DFT results

We ran vdW-DF2 on NiCu5 intermetallic (Cmmm, no. 65) and found that its atomic volume is 12.9 A^3/atom.
When TaYMgSrO6 (F-43m, no. 216) is calculated with HSE, the atomic volume is 12.2 A^3/atom.
We ran r²SCAN on the indium aluminum antimonide In7AlSb8 (Amm2, no. 38) (uniaxial strain ε = -2% along [010]) and found that its atomic volume is 34.1 A^3/atom.
When Ni2SnCuIn2 intermetallic (P-6m2, no. 187) is calculated with r²SCAN, the atomic volume is 17.2 A^3/atom.
When Ni2AgCuSn4 intermetallic (P-3m1, no. 164) is calculated with GGA-PBEsol, the atomic volume is 18.4 A^3/atom.
When BiAsTe3 (C2/m, no. 12) is calculated with r2SCAN+D3(BJ), the atomic volume is 32.0 A^3/atom.
We ran BEEF-vdW on Cs2LiCoI6 (P-3m1) and found that its atomic volume is 41.5 A^3/atom.
When InH3 (R-3c) (at 10 GPa) is calculated with r²SCAN, the atomic volume is 9.2 A^3/atom.
We ran r²SCAN on the cadmium zinc oxide CdZn2O3 (P3m1, no. 156) and found that its atomic volume is 13.3 A^3/atom.
We ran r²SCAN on BaSrSi4 (P2/m) and found that its atomic volume is 24.6 A^3/atom.
We ran r²SCAN on TiHf5NiPt intermetallic (Pmm2, no. 25) and found that its atomic volume is 18.5 A^3/atom.
When Cu4KRbCl4I2 (Pm, no. 6) is calculated with PET-MAD-S 1.6 (machine-learned potential), the atomic volume is 26.6 A^3/atom.
When Co2PtAl4 intermetallic (Imm2, no. 44) is calculated with GGA-PBEsol, the atomic volume is 13.2 A^3/atom.
We ran r²SCAN on Fr4K2ICl5 (P-3m1) (at 4 GPa) and found that its atomic volume is 35.5 A^3/atom.
We ran GGA-PBEsol on the scandium silver arsenide ScAg5As (P4/mmm, no. 123) and found that its atomic volume is 18.6 A^3/atom.
When Rh6PdCu (C2/m) is calculated with GGA-PBEsol, the atomic volume is 13.4 A^3/atom.